* CH3CH(CH3)OH(ads) → CH3CH(CH2)OH(ads) + H(ads) on Ru(0001) at a CO precoverage of 9.8 nm⁻², A = 1.02 nm²: rev-vdW-DF2 (remark: this method missed its lab check on clean surfaces' barriers) activation energy (E_a) relative to the adsorbed reactant state 1.01 eV, coverage-induced shift of the transition-state energy from its clean-surface value, both relative to the gas phase 0.28 eV
* ZnTe (F-43m), cleavage on the (100) plane, with a stepped cut in a cell of 6.12 × 6.12 Å: r2SCAN+rVV10 on r2SCAN geometries (remark: not checked against measurements; the clean faces are a reconstruction, which may need heat to form; may depend on the slab's thickness) relaxed W_sep (two-surface total, lowest-energy r2SCAN geometry found) 1.129 J/m^2
* dissociation of adsorbed HCOOH to adsorbed COOH and H on Ir(111) with 1.9 preadsorbed acetylacetonate ligands per nm², 1.61 nm² cell, acac: acetylacetonate: harmonic transition-state theory on rev-vdW-DF2 (remark: this method missed its lab check on clean surfaces' barriers; any barrier to entering the layer is left out) log10 of the unblocked reaction probability per gas-surface encounter at 300 °C (no blocking by the layer) -2.4
* 4H-SiC (P63mc), C on Si's site next to Cl on C's site, on the hexagonal site of C and the quasi-cubic site of Si, net spin 1 μB at charge 0 and 0 μB at charge -1: DFT-HSE06 (remark: the same atoms are lower as another defect; depends on the cell's size; such energies were too low in their lab check) vertical optical transition energy for electron ionization at q = -1 0.78 eV, vertical PL energy, valence band hole captured by the defect at q = -1 2.36 eV